{"formula": "baddeleyite-type HfO2", "case": "complex formed by a Ba substitutional on Hf and a F substitutional on O (BaHf–FO), defect charge 0, S = 1/2, O position (3 × Hf, d_avg = 2.08 Å), ~C1 point symmetry", "xc": "PBEsol on HSE06 geometries", "remark": "this charge is never the stable one", "net spin on all the Ba atoms [electrons]": 0.03, "net spin on all the F atoms [electrons]": 0.00, "net spin on all the Hf atoms [electrons]": -0.01, "net spin on all the O atoms [electrons]": 0.99}
{"formula": "reaction Rh(CH2CHCH2)(CO)2* → Rh(CO)2* + CH2CHCH2* on Si-terminated MnP-type RhSi(011) (axes b < a < c) precovered with 7.6 Cl per nm²", "case": "simulation cell of 1.58 nm² in the surface plane", "xc": "harmonic transition-state theory on RPBE//rev-vdW-DF2", "remark": "the barrier may be too high, as the path starts above the reactants' lowest state; the layer rearranges into a higher form than its reference, and a lower one may exist; may be too fast, as any rise to the separated fragments isn't counted", "log10 of the reaction probability per collision from the gas (300 °C, if the layer doesn't block it)": -28.7}
{"formula": "polar orthorhombic (Pca21) HfO2 with Y on 6.25% of the cation sites and Nb on 6.25% of the cation sites", "case": "(001) film with ε_xx = ε_yy = +2% in the film plane, one Hf28Y2Nb2O64 SQS supercell, homogeneous reversal via space group Pbcm, O atoms traversing the cation planes", "xc": "DFT-LDA", "remark": "not checked against measurements", "switching barrier [meV per formula unit]": 152.2, "energy of the reversed state relative to the start, with the dopants left in place [meV per formula unit]": 0.8, "spontaneous polarization (half the charge switched along c) [μC/cm²]": 68.8}
{"formula": "antipolar orthorhombic HfO2 (Pbca) with Y substituting 12.5% of cation sites and 3.12% compensating O-site vacancies, dopants ordered plane by plane into adjacent cation planes perpendicular to the polar phase's c axis", "case": "unstrained Hf28Y4O62 supercell", "xc": "r²SCAN", "remark": "not checked against measurements; a more distorted form of the stress-free polar phase is lower", "energy relative to the polar Pca21 phase [meV per formula unit]": -21.4}
{"formula": "bixbyite In2O3", "case": "complex formed by a Zr substitutional on In and a native O interstitial (Zr_In–O_i), charge 0, spin 1/2, on the In site with 6 O at a mean 2.19 Å, about C1 symmetry, nucleus: In with 6 O at 2.12 to 2.27 Å, 2.59 Å from the atom with the most spin", "xc": "PBEsol on HSE06 geometries", "remark": "this charge is never the stable one", "net spin on the atom (in its Voronoi cell) [electrons]": 0.004}
{"formula": "Rh", "sg": "Fm-3m", "case": "foreign Mo atom on the (111) crystal face, substitutional Mo in the Rh edge row of a close-packed step (type B, triangular microfacet), Mo–Mo spacing 8.0 Å along the step, unreconstructed vicinal (332) with 12.3 Å terraces", "xc": "GGA-PBEsol", "height above the unrelaxed step edge [Å]": -0.16, "offset from the unrelaxed step edge towards the lower terrace [Å]": -0.15, "shortest Mo-Rh distance [Å]": 2.46}
{"formula": "GaN (P63mc) with Y on 2.78% of the Ga sites (1.2×10²¹ cm⁻³)", "case": "periodic array of neutral dopants, at the undoped r2SCAN lattice, no spin-orbit coupling", "xc": "TASK on r2SCAN geometries", "remark": "not checked against measurements", "shift of the valence band edge on doping (aligned at the host's cores) [eV]": -0.045, "spectral weight kept by the valence band edge [%]": 98, "share of the valence band edge on Y [%]": 1.1, "shift of the conduction band edge on doping (aligned at the host's cores) [eV]": 0.049, "spectral weight kept by the conduction band edge [%]": 96, "share of the conduction band edge on Y [%]": 0.9}
{"formula": "Sc/W-codoped HfO2 in the antipolar Pbca phase, 6.25 cation% Sc and 3.12 cation% W", "case": "zero pressure, one Hf29Sc2WO64 SQS", "xc": "r2SCAN+rVV10", "remark": "not checked against measurements", "calculated band gap (counting any defect levels) [eV]": 2.92}
{"formula": "CHCHCHCH* dissociation to CHCHCCH* + H* on the HfN(100) surface exposing both Hf and N", "xc": "harmonic transition-state theory on r2SCAN+rVV10//rev-vdW-DF2", "remark": "the same calculation in rev-vdW-DF2 missed its lab check on barriers", "log10 of the forward rate constant in s⁻¹ (200 °C)": 1.1, "log10 of the forward rate constant in s⁻¹ (300 °C)": 3.3, "log10 of the forward rate constant in s⁻¹ (400 °C)": 4.8, "log10 of the backward rate constant in s⁻¹ (300 °C, per site at unit coverages)": 4.8}
{"formula": "2-atom Au cluster on the bare NiAl(110) surface", "case": "lowest-energy 2D structure, lying flat", "xc": "r2SCAN+rVV10", "shortest Au-Au distance within the cluster [Å]": 2.86, "shortest distance to a surface Ni atom [Å]": 2.52, "net Bader charge on the cluster [e]": -1.33, "net Hirshfeld spin moment on the cluster [μB]": 0.0, "adhesion energy against the free cluster frozen in this shape (positive if bound) [eV]": 5.47}
{"formula": "4H-SiC", "sg": "P63mc", "case": "Rh substitutional on Si (RhSi), 4H polytype, charge 0, spin 1/2, on the hexagonal site of Si, about Cs symmetry, nucleus: Si with 4 C at 1.84 to 1.89 Å, 3.12 Å from the atom with the most spin, mean of 2 alike", "xc": "PBEsol on HSE06 geometries", "net spin on the atom (in its Voronoi cell) [electrons]": 0.013}
{"formula": "ZrSSe/PtSe2 heterobilayer (ZrSSe on top, ordered S-Zr-Se from the bottom) under interlayer sliding from AbC AcB to AbC BaC stacking", "case": "atomic planes listed from the bottom, A/B/C for anions, layers strained to share one in-plane unit cell", "xc": "r2SCAN+rVV10", "remark": "not checked against measurements", "interlayer binding energy (in AbC BaC stacking) [meV/Å²]": 17.84, "sliding barrier (out of AbC BaC stacking) [meV per unit cell]": 22.62, "sliding barrier per area (out of AbC BaC stacking) [meV/Å²]": 1.899, "sliding barrier (out of AbC AcB stacking) [meV per unit cell]": 7.14, "peak interlayer shear stress (out of AbC BaC stacking) [MPa]": 376}
{"formula": "a-Si2N2O (1.7 NH2 nm⁻², 3.4 OH nm⁻², 3.4 NH nm⁻²)", "case": "etch step (*N)(*O)2Si(NH2) + HF(g) → (*O)2SiF(NH2) + *NH (HF breaking the Si-N back bond, with a neighbouring group of the surface as the proton's relay), Si site with initial bond lengths Si-O 1.63, 1.64 Å and Si-N 1.71, 1.72 Å, breaking the 1.72 Å bond, 1.18 nm² cell", "xc": "HSE06-D3(BJ)//r2SCAN+rVV10", "remark": "r2SCAN+rVV10 missed its lab check on barriers; its edge-sharing tetrahedra may be unusually reactive; one patch of a glass that a learned potential made; one site of one small amorphous model; the saddle covers only part of the step; the surface is metastable, as it has a lower form", "activation barrier (from the adsorbed state) [eV]": 0.72, "transition-state energy (relative to the separated reactants) [eV]": -0.20, "reverse barrier (from an intermediate) [eV]": 0.34}
{"formula": "O vacancy near the amorphous SiO2/β-Ga2O3(-201) interface", "case": "3.0 Å into β-Ga2O3 from interface 2, site bonded to 4 Ga", "xc": "HSE", "remark": "one site in one model", "net spin moment (charge state +1) [μB]": 1, "shortest distance across the vacancy, Ga-Ga (charge state +1) [Å]": 2.77, "largest Hirshfeld spin of one atom, on Ga (charge state +1) [μB]": 0.24}
{"formula": "MgO", "sg": "Fm-3m", "case": "Ga on Mg's site next to a vacancy of Mg, charge +2, spin 3/2, about C2v symmetry, nucleus: Ga with 6 O at 1.97 to 2.10 Å, part of the defect, 3.58 Å from the atom with the most spin", "xc": "PBEsol on HSE06 geometries", "quadrupole coupling eQVzz/h of ⁶⁹Ga [MHz]": -6.25, "net spin on the atom (in its Voronoi cell) [electrons]": -0.001}
{"formula": "Ni3Sn4", "sg": "C2/m", "case": "(100) single crystal, in-plane transport perpendicular to [010], fully diffuse surface scattering (p = 0)", "xc": "r2SCAN + a Boltzmann size-effect model", "remark": "not checked against measurements; its bulk resistivity comes from a calculation that missed its lab check", "square-wire resistivity at 295 K (5 nm wide) [μΩ cm]": 33.8, "square-wire resistivity at 295 K (10 nm wide) [μΩ cm]": 24.4, "square-wire resistivity at 295 K (20 nm wide) [μΩ cm]": 19.4}
{"formula": "aqueous cleavage of the Si-O bond of Si(OH)-O at a corner of the cage Si4O6, whose other corners bear H (a cluster model of SiO2) by water (helped by H3PO4)", "case": "1 M etchant, 3 more waters treated explicitly, associative channel", "xc": "PBE0-D3(BJ)/SMD//B3LYP-D4", "remark": "this method missed its lab check", "Gibbs energy of the reactant complex relative to the separated reactants (25 °C) [kJ/mol]": 12.3, "Gibbs energy of the first transition state relative to the separated reactants (Si-O forms, 25 °C) [kJ/mol]": 47.9, "Gibbs energy of the intermediate relative to the separated reactants (adduct, 25 °C) [kJ/mol]": 41.4, "Gibbs energy of the second transition state relative to the separated reactants (Si-O breaks and 2 H transfers, 25 °C) [kJ/mol]": 57.7, "Gibbs energy of the product complex relative to the separated reactants (25 °C) [kJ/mol]": -46.1}
{"formula": "Ti5Si3", "sg": "P63/mcm", "case": "Ga interstitial (Ga_i)", "xc": "RPBE on r2SCAN geometries", "remark": "not checked against measurements; it pushes an atom of Si off its site", "solution energy (against bulk Ga) [eV]": 0.53}
{"formula": "bare TiN (100) substrate", "case": "Si atom (in SiH2; bonded to 2 H, and to N of the surface) of the adsorbed product of the step SiH3* → SiH2* + H* (earlier: SiH3(NiPr2) dissociates at its bond to NiPr2), at a coverage of 0.86/nm²", "xc": "r2SCAN ΔSCF on r2SCAN+rVV10 geometries", "remark": "not checked against measurements; the product may have lower forms", "core-level Si 2p3/2 binding-energy shift (relative to Si bonded to 3 H and N in gaseous SiH3(NiPr2), after adding the adsorbate-free surface's work function) [eV]": -3.21, "initial-state part of the Si 2p3/2 shift (relative to Si bonded to 3 H and N in gaseous SiH3(NiPr2), after adding the adsorbate-free surface's work function) [eV]": -0.23, "final-state (screening) part of the Si 2p3/2 shift (relative to Si bonded to 3 H and N in gaseous SiH3(NiPr2), after adding the adsorbate-free surface's work function) [eV]": -2.98}
{"formula": "initially bare Nb(110), after adsorbing 1.1 F per nm²", "case": "0.92 nm² cell", "xc": "r2SCAN+rVV10", "mean Bader charge (added F bonded to 3 Nb) [e]": -0.80, "mean F-Nb bond length (added F bonded to 3 Nb) [Å]": 2.237}
{"formula": "pristine Cu(111)", "case": "C atom (bonded to 3 H and C; one of 2 alike) of intact adsorbed Et2S, at a coverage of 1.14/nm²", "xc": "RPBE ΔSCF on r2SCAN+rVV10 geometries", "remark": "its lab check passed, but had no case like this; the hole is probably overscreened in this small cell", "core-level C 1s binding energy (from the Fermi level, calibrated to one measured line) [eV]": 285.46}
{"formula": "Si-for-C substitution in the near-interface region of the Al2O3/4H-SiC(0001) stack", "case": "interface 2: Al2O3 on the (000-1) C-polar face of 4H-SiC, site 3.2 Å into the 4H-SiC, 4 Si neighbours", "xc": "HISS", "remark": "one site in one model; shallow levels aren't counted", "stable charge with the Fermi level at the VBM of 4H-SiC [e]": 1, "stable charge with the Fermi level at the CBM of 4H-SiC [e]": -2}
{"formula": "BAs", "sg": "F-43m", "case": "Fe on B's site at the B core of the 90° Shockley partial, Burgers vector 1/6⟨112⟩, line along ⟨110⟩, glide plane (111), core structure: glide set, with the double-period reconstruction, one defect per 13.5 Å of line", "xc": "HSE06 on r2SCAN geometries", "remark": "not checked against measurements", "most stable charge state (at the core, Fermi level at mid-gap) [e]": 0.00, "most stable charge state (in the bulk, Fermi level at mid-gap) [e]": -1, "transition level above the bulk valence band (+1/0, at the core) [eV]": 0.44, "transition level above the bulk valence band (0/-1, in the bulk) [eV]": 0.58}
{"formula": "Rh in place of one W atom 4.4 Å below the W(110) surface", "xc": "rev-vdW-DF2", "remark": "this method missed its lab check on pure metals", "substitution energy (Rh taken from solid Rh, W returned to solid W) [eV]": 0.82}